Calculated properties

A Si atom (in Cl2Si; bonded to 2 Cl, and to 2 O of the surface) of the adsorbed product of the step O-H* + O-SiCl3* → (O)2SiCl2* + HCl (earlier: SiCl4 binds at O-H and loses Cl as HCl) on amorphous InGaZnO4 with 6.9 OH per nm² (coverage 0.86 per nm²) was studied in HSE06 ΔSCF on r²SCAN+rVV10 geometries (remark: not checked against measurements; one small patch, and a learned potential made the glass; the surface is metastable, as it has a lower form; the product may have lower forms), where its Si 2p3/2 binding energy shift relative to Si bonded to 4 Cl in gas-phase SiCl₄ equals -2.73 eV. The complex formed by Hf on the Al site and Sc on the Al site in wurtzite aluminum nitride (charge 0, spin 1/2, about C1 symmetry, nucleus: Al with 4 N at 1.84 to 1.91 Å, 3.14 Å from the atom with the most spin) was studied in DD-PBE0 on HSE06 geometries (remark: the isotropic part lacks core polarization), where its ²⁷Al isotropic hyperfine coupling constant equals 16.9 MHz and its ²⁷Al dipolar hyperfine coupling b (A_∥ = a_iso + 2b) equals 0.81 MHz. the gas-phase oxygen transfer CuI + N2O → CuOI + N2 was studied in PW6B95-D3(BJ)//ωB97X-D3(BJ) (remark: the same calculation in ωB97M-V missed its lab check on activation energies; a far lower saddle may exist), where its enthalpy of the transition state at 298 K relative to the separated reactants for step 2 of 2 on the triplet pathway equals 149.6 kJ mol⁻¹. an extra Ge atom in amorphous TiB2 (relaxed from the largest voids, mean over sites) was studied in r2SCAN (remark: not checked against measurements; a learned potential made the glass; the glass settled further at some sites; an estimate, as the glass settled further at some sites), where its solution energy relative to bulk Ge equals 1.10 eV.